compound & space group & case & method & remark & formation energy [eV] \\
\hline
hexagonal Ge3Si & No. 186 & neutral point defect Ge(i), 32-atom cell, Ge-rich & GGA-PBE & doubtful & 2.97 \\
AuGaO2 & P63/mmc & neutral Ga-on-Au antisite, 32-atom cell, from the pure elements & PW91 & doubtful: it includes the strain energy of another functional's geometry & -1.26 \\
orthorhombic TiIrO4 & No. 65 & neutral point defect V(O) (next to 2 Ir and 1 Ti), 24-atom cell, from the pure elements & SevenNet-0 (machine-learned potential) & - & 2.69 \\
hexagonal InAlO3 & No. 194 & neutral point defect Al(In), 30-atom cell, from the pure elements & MACE-MPA-0 (machine-learned potential) & - & -3.06 \\